Calculated properties

a-InGaZnO4 (low density, 5.24 g/cc), Zn atom (bonded to 4 O at 1.95 to 2.07 Å), defect-free, melt-quenched sample 1 | r²SCAN with semicore states (remark: such values missed their lab check; a learned potential made the glass; the sign means little, as η is near 1) | ⁶⁷Zn quadrupolar coupling constant C_Q: -17.0 MHz
layered hexagonal GaN doped with 16.7 cat% Gd, held flat, εxx = εyy = +3% referred to the wurtzite phase's (0001) plane, one SQS realization, Ga40Gd8N48 | DFT (r2SCAN) (remark: not checked against measurements) | total energy difference with respect to the wurtzite-phase film: 340.2 meV per formula unit
adsorbate-free Co(0001), O atom (bonded to 3 Co of the surface; one of 3 alike) of reacted O3 (split into 3 × O (on Co)), 1.19 nm⁻² coverage | PBEsol ΔSCF on r²SCAN+rVV10 geometries (remark: other products may be lower) | O 1s core-level binding energy relative to EF (calibrated against one experimental peak): 529.73 eV
amorphous Ga-Zn-O with Ga:Zn = 1:2, O atom (neighbours Ga at 1.82 Å (which has 3 O), Zn at 1.95 Å (5 O), Zn at 1.96 Å (4 O); 3.78 Å from the defect) at interstitial H (charge 0; as a hydroxyl; nearest metals Ga at 2.4 Å, Zn at 2.5 Å, Ga at 2.6 Å, Zn at 2.7 Å and Zn at 2.8 Å) | HSE06 on r²SCAN geometries (remark: a learned potential made the glass; this form is never the stable one in HSE06) | s-like net spin within the atom's PAW radius: 0.009 electrons | np↑ − np↓ within the atomic PAW sphere: 0.068 electrons
MnP-type PdSi in Pnma | r²SCAN+rVV10//rev-vdW-DF2 (remark: counts from a falsely ferromagnetic state of an element) | heat of formation at 298 K from harmonic phonons: -0.519 eV atom⁻¹
MoO2(NH3)Br* rearrangement to MoO2(HBr)(NH2)* over Mo/N-terminated β-Mo2N(001) | r²SCAN+rVV10//rev-vdW-DF2 (remark: the same calculation in rev-vdW-DF2 missed its lab check; only an estimate, as no saddle converged) | activation energy from the adsorbed reactant: 4.19 eV
α-Al2O3 in R-3c, interstitial Au, net spin 1 μB at charge 0 and 0 μB at charge -1 | DD-r²SCAN (remark: one charge is never the lowest (negative U); one vibration describes it poorly; such barriers missed their lab check, and real ones can be far lower) | classical electron-capture energy barrier from the crossing of the configuration-coordinate curves, initial charge 0: 1.76 eV | Marcus barrier for electron capture in charge state 0: 0.50 eV
an O vacancy in amorphous Ga-Zn oxide (Ga:Zn = 1:5), 150-atom sample no. 6 | DD-PBE0 + transition-state theory with r²SCAN prefactors (remark: a learned potential made the glass; not checked against measurements; corrected for the glass's own relaxation) | base-10 logarithm of the defect diffusivity in cm²/s at 100 °C in the +2 charge state: -18.8 | base-10 logarithm of the defect diffusivity in cm²/s at 200 °C in the +2 charge state: -15.1 | base-10 logarithm of the defect diffusivity in cm²/s at 300 °C in the +2 charge state: -12.8 | base-10 logarithm of the defect diffusivity in cm²/s at 400 °C in the +2 charge state: -11.1
gaseous NFCl⁺, singlet, cation of: chlorofluoronitrogen | ωB97X-D3(BJ) | ZPE correction: 0.170 eV
(0001) face of beta-Si3N4 bearing 6.0 NH2 and 6.0 NH species per square nanometre, C atom (in C5HF6O2, which has no bond to the surface; bonded to 3 F and C; one of 2 alike) of reacted hexafluoroacetylacetone (enol) (split into C5HF6O2 (with no bond to the surface) and H (on N)), 0.67 nm⁻² coverage | r²SCAN ΔSCF on r²SCAN+rVV10 geometries (remark: not checked against measurements; other products may be lower) | chemical shift of the carbon 1s binding energy relative to carbon bound to 3 F and C in Hhfac vapour, with its heavy neighbours 1.32, 1.34, 1.35 and 1.54 Å away: -2.79 eV | initial-state part of the C 1s shift (relative to C bonded to 3 F and C in gaseous Hhfac, 1.32, 1.34, 1.35 and 1.54 Å from its heavy neighbours): -1.87 eV | final-state (screening) part of the C 1s shift (relative to C bonded to 3 F and C in gaseous Hhfac, 1.32, 1.34, 1.35 and 1.54 Å from its heavy neighbours): -0.92 eV
bare Mo(110) substrate, ordered monolayer of the carboxylic acid C13H10O2 (R-COOH → RCOO* + ½ H2, R = biphenyl-4-yl), areal density 4.09 nm⁻², 2-molecule supercell | optB88-vdW on rev-vdW-DF2 geometries (remark: this kind of calculation missed its lab check; such changes were mostly too negative; noisy by about 0.05 eV; a carboxylate has bent over, and binds through its carbon too) | coating-induced work function change: -0.88 eV
NbSi2 in P6222, stoichiometric crystal | PBEsol + transition-state theory with r²SCAN vibrations (remark: the same calculation in r2SCAN missed its lab check on diffusion in compounds; a lower path may exist) | Arrhenius activation energy of the basal-plane mass-transport diffusion coefficient of Si (not the tracer coefficient) at 300 °C: 3.03 eV | common logarithm of the basal-plane net-transport diffusivity (not the tracer value) of silicon in cm²/s at 100 °C: -42.5 | common logarithm of the basal-plane net-transport diffusivity (not the tracer value) of silicon in cm²/s at 300 °C: -28.2 | common logarithm of the basal-plane net-transport diffusivity (not the tracer value) of silicon in cm²/s at 400 °C: -24.2
clean tungsten (110) surface, reaction [S]* + MoCp2H2 → H* + [S]MoH(C5H5)2* (MoCp2H2 = bis(cyclopentadienyl)dihydridomolybdenum) at a full inhibitor layer of butanethiol (bound by BuSH → C4H9* + S* + ½ H2; 2.7 per nm²), surface cell area 1.48 nm² | optB88-vdW//r²SCAN+rVV10 (remark: not checked against measurements) | reaction energy before product desorption, relative to the separated reactants: 0.00 eV | net reaction energy with reactants and products at infinite separation: 2.82 eV
reaction Ti(CH3CH(CH2)CH3)(N(CH3)2)2Cl* → Ti(CH3C(CH2)CH3)(N(CH3)2)2Cl* + H* on Al-terminated Al3Ti(110) | harmonic transition-state theory on rev-vdW-DF2 (remark: this method missed its lab check on barriers; further bonds break past the saddle) | 200 °C forward rate constant, log10(k/s⁻¹): 2.9 | 300 °C forward rate constant, log10(k/s⁻¹): 4.8 | 400 °C forward rate constant, log10(k/s⁻¹): 6.2 | log10 of the reverse reaction rate per site in s⁻¹ at unit coverages and 300 °C: 6.8
ionization equilibrium MoO2Cl(OH)(H2O)2 ⇄ H⁺ + MoO3Cl⁻ + 2 H2O in aqueous medium | ωB97M-V/SMD//B3LYP-D4 with no outer waters and a literature proton hydration energy (remark: this method missed its lab check; the method's mean absolute error on like measurements is 4.1 log units) | acidity constant pK_a at 25 °C: -4.5 | standard molar Gibbs energy of reaction at 25 °C: -26.0 kJ mol⁻¹
gaseous PH2(OtBu)⁺, doublet, cation of: (tert-butoxy)phosphine | ωB97X-D3(BJ) | central atom–ligand distance d(P–H): 1.407 Å | P–O interatomic distance: 1.539 Å | H–P–H angle: 109 deg | narrowest H–P–O angle: 106 deg | θ_max(H–P–O): 113 deg
gaseous SF2Cl⁺, cation of: chlorodifluorosulfur | ωB97M-V//ωB97X-D3(BJ) | multiplicity of the electronic ground state: 1
the gas-phase oxidative addition Ru(CH3)Cp(CO) + HI → RuH(CH3)CpI(CO) | PW6B95-D3(BJ)//ωB97X-D3(BJ) (remark: the same calculation in ωB97M-V missed its lab check on transition metals' reaction enthalpies) | ΔrH(298 K): -136.2 kJ mol⁻¹
gas-phase dissociation ZnMe(GeH3) → ZnMe + GeH3 | PBE0-D3(BJ)//ωB97X-D3(BJ) (remark: not checked against measurements) | 0 K bond dissociation energy: 2.85 eV
HCl-mediated Ga–As bond scission in the GaAs model cluster GaCl2(H2O)-AsH2 in water, alternative to the lowest reaction path found, bond from metal to entering group formed first, 3 extra explicit waters, c(etchant) = 1 mol/L, etchant fragments already together | r²SCAN-D4/SMD//B3LYP-D4 (remark: this method missed its lab check; the vibrations don't confirm a saddle; the metal has fewer neighbors than in many solids, so may react far more easily than its film; the metal may hold too few waters; ωB97M-V's barriers on metals are below measured ones) | activation free energy at 25 °C (largest rise from the reactants or any earlier minimum): 29.6 kJ mol⁻¹
FeCl2(10-14), reaction Fe(acac)* + Cl* → Fe vacancy + FeCl(acac)(g) at a top Fe atom (originally bonded to 5 Cl), 1.50 nm² cell | r²SCAN+rVV10 (remark: not checked against measurements; includes a rearrangement of the surface; the vacancy's form may be peculiar to r2SCAN+rVV10) | E_des of the etch product: 1.97 eV
antipolar orthorhombic (Pbca) ZrO2 with Y on 3.12% of the cation sites, Ga on 3.12% of the cation sites and compensating vacancies on 1.56% of the O sites, stress-free, one quasi-random Zr30YGaO63 cell | DFT (r2SCAN) (remark: not checked against measurements) | total energy relative to the ferroelectric orthorhombic phase (Pca21): -7.8 meV per formula unit
Ni/Si-terminated NiSi(111) with adsorbed CH3CH(CH3)NCCH2 | detailed balance with unit sticking on rev-vdW-DF2 (remark: this method missed its lab check on binding energies) | base-10 logarithm of the desorption rate constant in s⁻¹ at 200 °C: -8.1 | base-10 logarithm of the desorption rate constant in s⁻¹ at 300 °C: -3.3 | base-10 logarithm of the desorption rate constant in s⁻¹ at 400 °C: 0.1
mono-F-terminated Si(100)-(2×1) (one F bonded to each dimer atom), etch step (*Si)2(*SiF)GeF + HF(g) → (*Si)2GeF2 + *SiHF (HF breaking the Ge-Si dimer bond; Ge in place of the reacting Si atom), 1.18 nm² supercell | transition-state theory on HSE06-D3(BJ)//r²SCAN+rVV10 (remark: r2SCAN+rVV10 missed its lab check on barriers) | log10 of the reaction rate per free site (s⁻¹) from the gas at 1 Torr and 25 °C: -18.4 | log10 of the reaction rate per free site (s⁻¹) from the gas at 1 Torr and 250 °C: -9.2 | log10 of the reaction rate per free site (s⁻¹) from the gas at 1 Torr and 600 °C: -4.2 | log10 of the rate constant (s⁻¹) from the adsorbed state at 25 °C: -13.5 | log10 of the rate constant (s⁻¹) from the adsorbed state at 250 °C: -2.1 | log10 of the rate constant (s⁻¹) from the adsorbed state at 600 °C: 3.9
clean copper (111) surface, reaction HfCp(NMe2)3 → Hf(C5H5)(NMe2)2* + NMe2* (HfCp(NMe2)3 = (cyclopentadienyl)tris(dimethylamido)hafnium) at a full inhibitor layer of pyridine (bound by pyridine → C5H4N* + ½ H2; 4.7 per nm²), less one molecule per cell,, A = 1.48 nm², P = 10 Pa | transition-state theory on optB88-vdW//r²SCAN+rVV10 (remark: not checked against measurements; from a constrained structure, not a true saddle; with estimated vibrations) | log10 of the forward rate constant from the adsorbed state (s⁻¹) at 250 °C: -19.3
second TS of F⁻-induced Ge–Si bond scission in aqueous GeH(OH)2-SiH3 (a molecular model of SiGe), 3 further explicit waters, etchant at 1 mol/L, associative path; at this point: Ge-Si breaks | ωB97M-V/SMD//B3LYP-D4 | Wiberg bond index (WBI) for the Ge-Si bond to the departing group: 0.14 | IAO charge on the central Ge atom: 1.49 e | net atomic charge of the leaving Si from IAO population analysis: -0.28 e
free-standing 2H-MoTe2 monolayer with O replacing one Te atom and a neighbouring Te atom missing from the same plane | r²SCAN+rVV10 (remark: a lower bound, as the guest's own compounds aren't counted; not checked against measurements) | neutral defect formation energy (Mo-rich, O from O2 gas): 0.01 eV | neutral defect formation energy (Te-rich, O from O2 gas): 0.67 eV
elementary step CHCHC(CHC)CHC* + * → CCHCCHC* + C2H2* on Ni(111) | rev-vdW-DF2 | carbon–carbon distance in the transition structure (bond being broken): 1.97 Å | transition-state imaginary-mode wavenumber with immobile slab atoms, sign dropped: 400 cm-1 | q_Bader(ads) at the TS: -1.39 e | ZPE correction to the forward barrier: -0.06 eV
F on O's site in amorphous In-Ga-Zn oxide (In:Ga:Zn = 5:1:6), at an O site originally bonded to Ga at 1.90 Å, Zn at 1.97 Å, In at 2.11 Å, Zn at 2.12 Å, Fermi level at the conduction band minimum, against ½F2 and ½O2 | DFT (r2SCAN) (remark: a learned potential made the glass; not checked against measurements; one site in one model; in a larger cell the conduction band may take its electrons; includes a lasting rearrangement of the glass) | formation energy in charge state -1: 1.21 eV
α-cristobalite SiO2(101) with 4.9 single silanols per nm², reaction O-H* + SiMe3(NMe2) + H2O → O-SiMe3* + HNMe2 + H2O (first ligand exchange), 1.63 nm² cell | r²SCAN+rVV10 (remark: not checked against measurements) | binding energy of both co-adsorbed molecules before reaction, negative if bound: -1.73 eV | net reaction energy including product desorption, from separated reactants to separated products: -1.00 eV | energy of the adsorbed products relative to the separated reactants, before desorption: -2.05 eV | energy change on desorption of both gaseous reaction products: 1.05 eV
gas-phase reaction InCl2(NHiPr) → InHCl2 + HN=CMe2 | PBE0-D3(BJ) (remark: not checked against measurements) | ΔH_rxn at 298 K: 86.8 kJ mol⁻¹ | reaction entropy at 298 K and 1 bar: 170 J/(mol K)
the gas-phase ion-pair formation e⁻ + AsH2(SiH3) → AsH2⁻ + SiH3⁺ + e⁻ | PBE0-D3(BJ)//ωB97X-D3(BJ) (remark: not checked against measurements) | 0 K thermochemical threshold energy: 9.78 eV